{"compound": "chalcopyrite GaAs₀.₅P₀.₅", "system": "As on the P site (As_P), in the growth that favours it most", "method": "r²SCAN with HSE06 band edges", "energy of formation for net charge 0 with the electron chemical potential at the VBM [eV]": 0.06}
{"compound": "As2Se2S", "space_group": "C2/m", "system": "Co on As's site, site 4i at 0.29 0 0.87, in the growth that favours it most", "method": "r²SCAN+rVV10 with HSE06 band edges", "remark": "further charges may be stable", "energy of formation for net charge +4 with the electron chemical potential at the VBM [eV]": 1.24, "energy of formation for net charge +2 with the electron chemical potential at the VBM [eV]": 1.12, "energy of formation for net charge +1 with the electron chemical potential at the VBM [eV]": 0.91, "energy of formation for net charge 0 with the electron chemical potential at the VBM [eV]": 0.30, "energy of formation for net charge -1 with the electron chemical potential at the VBM [eV]": 1.00, "energy of formation for net charge -2 with the electron chemical potential at the VBM [eV]": 1.91}